Simulation summary

Calculations on Mn2ClI5 (#38) with DFT (LDA) yield a density of states within about 0.2 eV of the Fermi level of 0.722 states/eV per atom, a spin polarisation near the Fermi level of 89.77 % and a largest spin moment on one atom of 3.881 μB. Calculations on yttrium silicide (YSi2) (#63) with DFT-HSE06 yield a theoretical band gap of 0.00 eV. As measured, YSi2 (phase not stated) has a band gap of 0 eV (metallic, no gap). Calculations on intermetallic MgLa2Cu3Al4 (#115) with DFT-HSE06 (remark: doubtful) yield a density of states within about 0.2 eV of the Fermi level of 0.550 states/eV per atom. With MACE-MPA-0 (machine-learned potential), we obtain for YInOSe2 (P4/nmm) an elastic constant C44 of 26.52 GPa, a Poisson's ratio (Hill average) of 0.301, a longitudinal speed of sound in a polycrystal of 4.362 km/s, a transverse speed of sound in a polycrystal of 2.329 km/s and an elastic Debye temperature of 276.5 K. With PET-OMat-S (machine-learned potential), we obtain for hafnium phosphide (Hf7P3) (#186) a formation energy of -0.85 eV per atom. Calculations on Rb2CdGeSe4 (#82) (I-4 atomic arrangement with 33% mixed pairs) with DFT-HSE06 yield a density of 4.038 g/cm³, a mean distance to the nearest neighbour of 2.652 Å, a lattice constant a of 7.468 Å and a lattice constant c of 29.73 Å. With r²SCAN+D3(BJ), we obtain for C2N2S2Se (#62) (+1.2% (001) biaxial strain) a longest distance from C to its first shell of neighbours of 1.163 Å and a strain normal to the (001) plane of -1.099 %. Calculations on intermetallic Co2PdCu2 (#12) (parallel spins) with DFT (LDA) yield a largest spin moment on one atom of 1.675 μB.